Simulation summary

HfZrO4 (space group Pc), F_O-W_Hf associate, polar orthorhombic phase, Hf and Zr in alternate (001) planes, charge -1, spin 1, on the O site with 2 Hf and 1 Zr at a mean 2.11 Å, about C1 symmetry, nucleus: Zr with 7 O at 2.07 to 2.34 Å and 1 W at 2.81 Å, 2.81 Å from the atom with the most spin / DD-PBE0 on HSE06 geometries (remark: hardly checked against measurements for such a metal; the isotropic part is numerically unsure by about 3 MHz; the isotropic part lacks core polarization) / ⁹¹Zr isotropic hyperfine coupling constant -0.47 MHz
pristine (0001) facet of Ti, ordered monolayer of the amine C10H6F17N (R-NH2 → RNH2*, R = 1H,1H,2H,2H-perfluorodecyl), 3.37 molecules per nm², 1 per cell / rev-vdW-DF2 (remark: this kind of calculation missed its lab check; r2SCAN+rVV10's magnetism here may be an artefact; without spin, though the layer may be magnetic) / molecular layer thickness, taken as the vertical distance from the uncoated surface's top atom to the layer's top atom, H not counted 14.3 Å
hydroxylated β-Ga2O3(010) (5.8 terminal OH/nm², 5.8 bridging OH/nm²), C atom (in C2H5O; bonded to 3 H and C) of the adsorbed product of the step OH* + EtOH → OEt* + H2O, coverage 0.73 per nm² / HSE06 ΔSCF on r²SCAN+rVV10 geometries (remark: its lab check passed, but had no case like this; the product may have lower forms) / C 1s core ionization energy (relative to the vacuum level of the surface with no adsorbate, calibrated using one experimental peak) 289.70 eV
Al(C2H5)F on Al-terminated ZrAl3(110) with the ZrAl₃-type (D0₂₃) structure / rev-vdW-DF2 / closest Al(ads)–Zr(surf) contact 2.80 Å / minimum Al-Al bond length between adsorbate and surface 2.84 Å / closest F(ads)–Al(surf) contact 1.88 Å / d(Al–C) in the adsorbate 1.98 Å / d(C–H) in the adsorbate 1.10 Å / internal C-C bond length of the adsorbate 1.54 Å
amorphous indium gallium oxide with an atomic In:Ga ratio of 3:1, O atom (bonded to 2 In and 1 Ga; 2.98 Å from the defect) at an O vacancy (charge +2; the missing O was bonded to 3 In; nearest metals In at 2.4 Å, In at 2.6 Å, In at 2.8 Å, In at 2.8 Å and Ga at 2.9 Å) / HSE06 on r²SCAN geometries (remark: such values missed their lab check; a learned potential made the glass) / ¹⁷O quadrupolar coupling constant C_Q 4.59 MHz
amorphous In-Ga-Zn-O (In:Ga:Zn = 1:1:2), Zn atom (bonded to 4 O; to 5 O without the defect; 2.18 Å from the defect) at an O vacancy with one H 3.1 Å away (charge -1; as H on metal; the missing O was bonded to 1 In, 1 Ga and 2 Zn; the metals nearest to the vacant site are In at 1.7 Å, In at 2.1 Å, Zn at 2.2 Å, Ga at 2.7 Å and Zn at 3.2 Å) / LAK on r²SCAN geometries (remark: such values missed their lab check; a learned potential made the glass; metals trap two of the electrons, and in HSE06 such forms are almost never as stable as charge +1; includes a lasting rearrangement of the glass) / electric quadrupole interaction constant C_Q(⁶⁷Zn) 43.6 MHz
ZrC (space group Fm-3m), vacancy-mediated K diffusion, on Zr's site, paired with a vacancy of Zr / RPBE on r²SCAN geometries (remark: not checked against measurements) / impurity–vacancy binding energy (positive if attractive) 4.16 eV
monoclinic HfO2 (space group P21/c), Nb_Hf-Si_Hf associate, net spin 2 μB at charge -1 and 1 μB at charge -2, in a metastable form at charge -2 / DD-r²SCAN (remark: the host also self-traps holes; such values missed their lab check) / emission bandwidth at 0 K for hole capture by a center of charge -2 0.50 eV
amorphous gallium zinc oxide with an atomic Ga:Zn ratio of 2:1, O atom (bonded to 2 Ga and 1 Zn at 1.84 to 2.10 Å) (the lower in coupling of 2 such), defect-free, quenched sample 6 / r²SCAN with semicore states (remark: such values missed their lab check; a learned potential made the glass) / ¹⁷O quadrupolar coupling constant C_Q 4.02 MHz
short-circuited CoSi2(001)/Hf0.5Zr0.5O2(001)/CoSi2(001) capacitor with a ferroelectric Pca2_1 film and Si-terminated electrodes, 8 cation planes thick, ordered alloy, fluorite-type CoSi2 strained to fit the film, abrupt single-domain model, polarization counted from cubic fluorite, with 1/2 O added and 1/2 H added for each outermost cation at its top interface, polarized toward the top interface / TASK on r²SCAN+rVV10 geometries (remark: not checked against measurements; the electrode is strained by up to 5.1%; an electrode reconstructed) / normal component of the electric field within the film (negative if directed against the polarisation) -7.0 MV/cm
AlN, O_N-Y_Al associate, charge 0, spin 1/2, about C1 symmetry, nucleus: Al with 3 N at 1.90 to 1.92 Å and 1 O at 2.01 Å, with the most spin / r²SCAN on HSE06 geometries (remark: this charge is never the stable one; the isotropic part lacks core polarization) / isotropic component of the aluminum-27 hyperfine interaction 225 MHz / ²⁷Al dipolar hyperfine coupling b (A∥ = a_iso + 2b) 20.1 MHz
Al(CH3)2Cl adsorbed on Al-terminated γ-TiAl(110) precovered with 8.8 CH3 per nm², 1.37 nm² cell / rev-vdW-DF2 (remark: this method missed its lab check on clean surfaces; the surface itself rearranges; the layer rearranges into a lower form than its reference; an adsorbed state may be short-lived; the layer has a lower arrangement that the search missed; the search may have missed a lower arrangement of the layer; may include a further rebuilding of the surface; the layer is metastable) / Ead (negative = bound) -0.34 eV
amorphous gallium zinc oxide with an atomic Ga:Zn ratio of 1:2, O atom (bonded to 1 Ga and 2 Zn at 1.83 to 1.97 Å), defect-free, quenched sample 5 / r²SCAN with semicore states (remark: such values missed their lab check; a learned potential made the glass; the sign means little, as η is near 1) / ¹⁷O quadrupolar coupling constant C_Q 4.19 MHz
GeS2 in the amorphous state, reaction Ge-S + NH3 → Ge-NH2 + H-S of one molecule with one Ge-S bond, at one 2.42 Å bond picked for a low product, with the attacked Ge bonded to 2 S, and the leaving S to 2 Ge at an angle of 89° to the bond / r²SCAN+rVV10 (remark: a learned potential made the glass; the highest of 2 saddles; includes a lasting rearrangement of the glass) / ZPE correction to the TS energy (relative to the gas-phase molecule and the empty glass) -0.04 eV
surface dissociation step Al(C2H5)Cl* + * → Al(C2H5)* + Cl* on Al/Ru-terminated RuAl(110) / r²SCAN+rVV10//rev-vdW-DF2 (remark: this method puts whole depositions too far uphill; the slab's lower magnetic state isn't used) / surface reaction energy ΔE, each adsorbate in its own cell -0.05 eV
2H-MoSe2 (P63/mmc) with Sn on 4.17% of the Mo sites (6.7×10²⁰ cm⁻³), bulk layered crystal, periodic array of neutral dopants, at the undoped r2SCAN+rVV10 lattice, no spin-orbit coupling / r²SCAN on r²SCAN+rVV10 geometries (remark: not checked against measurements) / computed average minority-spin in-gap impurity band energy relative to the VBM 0.29 eV / computed minority-spin in-gap impurity band minimum (energy above the VBM) -0.01 eV / computed top of the spin-down (minority) in-gap impurity band, referenced to the valence band top 0.45 eV / occupancy of the minority-spin in-gap impurity band 33 % / fraction of the minority-spin in-gap impurity band localized on Sn 2 % / weight of the minority-spin in-gap impurity band on the neighbors of Sn 7 %